DFT results

Mg2SiO4 (magnesium orthosilicate) (Fddd, #70) was studied in r²SCAN shifted to the HSE06 gap, where its n(0) equals 1.65, its optical permittivity ε_opt equals 2.71, its index of refraction at 589 nm equals 1.66, its Δn (long-wavelength limit) equals 0.018, its refractive-index anisotropy at 589 nm equals 0.019 and its Abbe number (ν_d) equals 69. Measurements on Mg2SiO4 (forsterite, Pnma) find a size of the birefringence of 0.035 (at 589 nm, gamma minus alpha). Measurements on Mg2SiO4 (olivine) find a refractive index of 1.651 (at 589 nm, mean index).
CuTlFr2Br6 (Fm-3m, #225) was studied in DFT-HSE06, where its calculated band-gap energy (incl. SOC) equals 0.00 eV.